[B3LYP-D4/C-PCM] first intermediate in the aqueous cleavage of the Si-O bond of Si(OSiH3)3-OH (a cluster model of SiO2) by water (helped by H2PO4⁻), 3 further explicit waters, etchant at 1 mol/L, associative path; at this point: adduct: silicon–oxygen separation along the bond to the leaving group = 1.690 Å
[B3LYP-D4/C-PCM] the third transition state in the aqueous cleavage of the Si-O bond of SiF3-OGa(OH)2(H2O) (a cluster model of a silicate of Ga) by H3PO4, 3 further explicit waters, etchant at 1 mol/L, associative path; at this point: Si-O forms: silicon–oxygen separation along the bond to the leaving group = 1.765 Å, imag. freq. (abs. value) = 50 cm-1, Si-O distance (forming bond) = 3.249 Å, ∠(incoming group···central atom–leaving group) = 74 °
[B3LYP-D4/C-PCM] the intermediate in the aqueous cleavage of the Si-O bond of Si(OH)2F-OSi(OH)3 (a cluster model of SiO2) by HF, no further explicit waters, etchant at 1 mol/L, associative path; at this point: adduct: silicon–oxygen separation along the bond to the leaving group = 1.632 Å
[B3LYP-D4/C-PCM] second intermediate in the aqueous cleavage of the Si-O bond of Si(OH)3-OB(OH)2 (a cluster model of borosilicate glass) by HF with H3PO4, 3 further explicit waters, etchant at 1 mol/L, its parts already together, associative path; at this point: adduct: silicon–oxygen separation along the bond to the leaving group = 1.798 Å, internuclear separation R(Si–F) of the new bond = 1.708 Å, entering group–reaction centre–leaving group bond angle = 177 °
[B3LYP-D4/C-PCM] second intermediate in the aqueous cleavage of the Si-O bond of Si(OH)2-O in the ring Si(OH)2O(SiH2O)3 (a cluster model of SiO2) by two HF, 3 further explicit waters, etchant at 1 mol/L, its parts already together, associative path; at this point: adduct: silicon–oxygen separation along the bond to the leaving group = 1.652 Å, internuclear separation R(Si–F) of the new bond = 1.708 Å, entering group–reaction centre–leaving group bond angle = 93 °
[B3LYP-D4/C-PCM] the first transition state in the aqueous cleavage of the Si-O bond of Si(NH2)3-OSiH3 (a cluster model of silicon oxynitride) by water (helped by NH3), 3 further explicit waters, etchant at 1 mol/L, associative path; at this point: Si-O forms and H transfer: silicon–oxygen separation along the bond to the leaving group = 1.742 Å, imag. freq. (abs. value) = 586 cm-1, Si-O distance (forming bond) = 1.962 Å, ∠(incoming group···central atom–leaving group) = 179 °
[B3LYP-D4/C-PCM] third intermediate in the aqueous cleavage of the Si-O bond of SiF3-OGa(OH)2(H2O) (a cluster model of a silicate of Ga) by F⁻, 3 further explicit waters, etchant at 1 mol/L, associative path; at this point: adduct: silicon–oxygen separation along the bond to the leaving group = 1.820 Å
[B3LYP-D4/C-PCM] the first transition state in the aqueous cleavage of the Si-O bond of Si(CH3)2-O in the ring Si(CH3)2O(SiH2O) (a cluster model of a low-k organosilicate) by HF with H3O⁺, 3 further explicit waters, etchant at 1 mol/L, its parts already together, associative path; at this point: Si-F forms and H transfer: silicon–oxygen separation along the bond to the leaving group = 1.742 Å, imag. freq. (abs. value) = 153 cm-1, Si-F distance (forming bond) = 2.268 Å, ∠(incoming group···central atom–leaving group) = 81 °
[B3LYP-D4/C-PCM] first transition state in the aqueous cleavage of the Si-O bond of Si(OH)3-OH by H3PO4, 1 further explicit water, etchant at 1 mol/L, associative path; at this point: Si-O forms and H transfer: silicon–oxygen separation along the bond to the leaving group = 1.685 Å, imag. freq. (abs. value) = 617 cm-1, Si-O distance (forming bond) = 1.935 Å, ∠(incoming group···central atom–leaving group) = 85 °
[B3LYP-D4/C-PCM] first intermediate in the aqueous cleavage of the Si-O bond of SiF3-OAl(OH)3⁻ (a cluster model of a silicate of Al) by OH⁻, 3 further explicit waters, etchant at 1 mol/L, associative path; at this point: adduct (remark: continuum solvation is poor at so high a charge): silicon–oxygen separation along the bond to the leaving group = 1.605 Å
[B3LYP-D4/C-PCM] the third intermediate in the aqueous cleavage of the Si-O bond of SiF3-OSi(OH)3 (a cluster model of SiO2) by HF, 4 further explicit waters, etchant at 1 mol/L, associative path; at this point: adduct: silicon–oxygen separation along the bond to the leaving group = 1.906 Å
[B3LYP-D4/C-PCM] transition state in the aqueous cleavage of the Si-O bond of Si(CH3)(OH)2-OSiH3 (a cluster model of a low-k organosilicate) by H3PO4, no further explicit waters, etchant at 1 mol/L, direct path with no adduct; at this point: Si-O forms, Si-O breaks and H transfer: silicon–oxygen separation along the bond to the leaving group = 1.891 Å, imag. freq. (abs. value) = 78 cm-1, Si-O distance (forming bond) = 1.819 Å, ∠(incoming group···central atom–leaving group) = 84 °
[B3LYP-D4/C-PCM] second transition state in the aqueous cleavage of the Si-O bond of Si(OH)3-OB(OH)3⁻ (a cluster model of borosilicate glass) by HO2⁻ (keeping its O-O bond), 3 further explicit waters, etchant at 1 mol/L, associative path; at this point: Si-O breaks and 2 H transfers (remark: continuum solvation is poor at so high a charge): silicon–oxygen separation along the bond to the leaving group = 2.039 Å, imag. freq. (abs. value) = 876 cm-1
[B3LYP-D4/C-PCM] second intermediate in the aqueous cleavage of the Si-O bond of Si(OH)F2-OH by water (helped by H3PO4), 3 further explicit waters, etchant at 1 mol/L, associative path; at this point: adduct (remark: a structure keeps a stray imaginary mode): silicon–oxygen separation along the bond to the leaving group = 1.662 Å
[B3LYP-D4/C-PCM] first TS for cleaving the Si-O bond of an organosilicate low-k cluster, Si(CH3)(OH)2-OSiH3, by aqueous HF, 6 further explicit waters, etchant at 1 mol/L, associative path; at this point: Si-F forms: silicon–oxygen separation along the bond to the leaving group = 1.676 Å, imag. freq. (abs. value) = 139 cm-1, Si-F distance (forming bond) = 2.264 Å, ∠(incoming group···central atom–leaving group) = 171 °
[B3LYP-D4/C-PCM] intermediate in the aqueous cleavage of the Si-O bond of Si(CH2Cl)(CH3)2-OSiH3 (a cluster model of a silylated oxide or low-k film) by F⁻, 3 further explicit waters, etchant at 1 mol/L, associative path; at this point: adduct: silicon–oxygen separation along the bond to the leaving group = 1.800 Å, internuclear separation R(Si–F) of the new bond = 1.934 Å, entering group–reaction centre–leaving group bond angle = 172 °
[B3LYP-D4/C-PCM] second transition state in the aqueous cleavage of the Si-O bond of SiF3-OZr(OH)3 (a cluster model of a silicate of Zr) by F⁻, 3 further explicit waters, etchant at 1 mol/L, associative path; at this point: 2 H transfers: silicon–oxygen separation along the bond to the leaving group = 1.640 Å, imag. freq. (abs. value) = 925 cm-1
[ωB97X-D3(BJ)] the gas-phase protolysis Si(OCH3)3(OH) + H2O → Si(OCH3)2(OH)2 + CH3OH: length of the newly formed Si–O bond in the first product = 1.64 Å, Mayer bond order (MBO) of the newly formed Si–O bond in the first product = 1.26, Hirshfeld stockholder charge on the first product's silicon atom = 0.56 e, newly formed H–O bond distance in product 2 = 0.96 Å, BO_Mayer(H–O) of the new bond in product 2 = 0.98
[B3LYP-D4/C-PCM] INT2 for cleavage of the Si-O bond of the SiO2 model cluster Si(OSiH3)2F-OSiH3 by HF plus H3O⁺ in aqueous solution, 3 further explicit waters, etchant at 1 mol/L, its parts already together, associative path; at this point: adduct: silicon–oxygen separation along the bond to the leaving group = 1.623 Å
[B3LYP-D4/C-PCM] first transition state in the aqueous cleavage of the Si-O bond of Si(CH3)2(OH)-OSiH3 (a cluster model of a low-k organosilicate) by two HF, 3 further explicit waters, etchant at 1 mol/L, its parts already together, associative path; at this point: Si-F forms and 4 H transfers: silicon–oxygen separation along the bond to the leaving group = 1.640 Å, imag. freq. (abs. value) = 149 cm-1, Si-F distance (forming bond) = 2.400 Å, ∠(incoming group···central atom–leaving group) = 80 °
[B3LYP-D4/C-PCM] first transition state in the aqueous cleavage of the Si-O bond of Si(CH3)(OH)2-OSiH3 (a cluster model of a low-k organosilicate) by H2O2 (keeping its O-O bond), 3 further explicit waters, etchant at 1 mol/L, associative path; at this point: Si-O forms and 2 H transfers: silicon–oxygen separation along the bond to the leaving group = 1.739 Å, imag. freq. (abs. value) = 667 cm-1, Si-O distance (forming bond) = 1.922 Å, ∠(incoming group···central atom–leaving group) = 170 °
[ωB97X-D3(BJ)] the transition state of the gas-phase ligand exchange Ir(hfac)(CO)2 + Si2H6 → IrH(CO)2 + CF3C(O)CHC(CF3)OSiH2SiH3, singlet path, step 1 of 2; hfac: hexafluoroacetylacetonate: separation of the silicon and oxygen atoms between which the reaction forms a bond = 3.20 Å, MBO(Si–O) for the bond formed during the reaction = 0.00
[ωB97X-D3(BJ)] product complex of the gas-phase reaction MoO2(acac)2 + SiH(NH2)3 → MoH(O)2(acac) + Si(NH2)3(OC(CH3)(CHC(O)(CH3))), singlet; second reactant: a molecular model of a hydride on nitride; surface modeled: silicon nitride; acac: acetylacetonate: separation of the silicon and oxygen atoms between which the reaction forms a bond = 1.73 Å, MBO(Si–O) for the bond formed during the reaction = 1.39
[B3LYP-D4/C-PCM] first transition state in the aqueous cleavage of the Si-O bond of Si(OH)2-O in the ring Si(OH)2O(SiH2O)3 (a cluster model of SiO2) by HF with HCl, 3 further explicit waters, etchant at 1 mol/L, its parts already together, associative path; at this point: Si-F forms and 3 H transfers: silicon–oxygen separation along the bond to the leaving group = 1.615 Å, imag. freq. (abs. value) = 231 cm-1, Si-F distance (forming bond) = 2.288 Å, ∠(incoming group···central atom–leaving group) = 81 °
[B3LYP-D4/C-PCM] the second transition state in the aqueous cleavage of the Si-O bond of Si(CH3)F2-OSiH3 (a cluster model of a low-k organosilicate) by HF with H3O⁺, 3 further explicit waters, etchant at 1 mol/L, its parts already together, associative path; at this point: 2 H transfers: silicon–oxygen separation along the bond to the leaving group = 1.800 Å, imag. freq. (abs. value) = 287 cm-1
[B3LYP-D4/C-PCM] intermediate in the aqueous cleavage of the Si-O bond of Si(CH3)2-O in the ring Si(CH3)2O(SiH2O) (a cluster model of a low-k organosilicate) by HF2⁻, 3 further explicit waters, etchant at 1 mol/L, associative path; at this point: adduct: silicon–oxygen separation along the bond to the leaving group = 1.746 Å, internuclear separation R(Si–F) of the new bond = 1.794 Å, entering group–reaction centre–leaving group bond angle = 87 °
[B3LYP-D4/C-PCM] the first transition state in the aqueous cleavage of the Si-O bond of Si(OH)2F-OSi(OH)3 (a cluster model of SiO2) by H3PO4, no further explicit waters, etchant at 1 mol/L, associative path; at this point: Si-O forms: silicon–oxygen separation along the bond to the leaving group = 1.634 Å, imag. freq. (abs. value) = 96 cm-1, Si-O distance (forming bond) = 2.136 Å, ∠(incoming group···central atom–leaving group) = 86 °
[B3LYP-D4/C-PCM] 3rd TS of Si-O scission in SiO2 wet etching (etchant H3PO4, water solvent, cluster model Si(OH)3-OSi(OH)3), 1 further explicit water, etchant at 1 mol/L, associative path; at this point: Si-O breaks: silicon–oxygen separation along the bond to the leaving group = 2.210 Å, imag. freq. (abs. value) = 98 cm-1
[B3LYP-D4/C-PCM] the third transition state in the aqueous cleavage of the Si-O bond of Si(NH2)3-OSiH3 (a cluster model of silicon oxynitride) by H2F3⁻, 3 further explicit waters, etchant at 1 mol/L, associative path; at this point: Si-O forms and H transfer: silicon–oxygen separation along the bond to the leaving group = 1.685 Å, imag. freq. (abs. value) = 74 cm-1, Si-O distance (forming bond) = 2.644 Å, ∠(incoming group···central atom–leaving group) = 172 °
[B3LYP-D4/C-PCM] third transition state in the aqueous cleavage of the Si-O bond of Si(OSiH3)3-OSiH3 (a cluster model of SiO2) by HF with H3PO4, 3 further explicit waters, etchant at 1 mol/L, its parts already together, associative path; at this point: Si-O breaks: silicon–oxygen separation along the bond to the leaving group = 2.334 Å, imag. freq. (abs. value) = 95 cm-1
[B3LYP-D4/C-PCM] first intermediate (INT1) of the SiF3-OSi(OH)3 + HF2⁻ reaction in water (Si–O bond cleavage, cluster model of SiO2), 1 further explicit water, etchant at 1 mol/L, associative path; at this point: adduct: silicon–oxygen separation along the bond to the leaving group = 1.646 Å
[ωB97X-D3(BJ)] the transition state of the gas-phase ligand exchange Si(OCH3)4 + SiH3N(CH3)2 → Si(N(CH3)2)(OCH3)3 + SiH3OCH3, singlet path, step 1 of 2: separation of the silicon and oxygen atoms between which the reaction forms a bond = 2.02 Å, MBO(Si–O) for the bond formed during the reaction = 0.42